{"compound": "ordered Mg0.5Hg0.5Se", "space_group": "R3m, #160", "system": "+2% biaxial strain in the (10-10) plane", "method": "GW (G₀W₀@PBE)", "calculated bandgap [eV]": 0.79}
{"compound": "SnSi11", "space_group": "P-4m2", "method": "GW (G₀W₀@PBE)", "calculated bandgap [eV]": 0.76}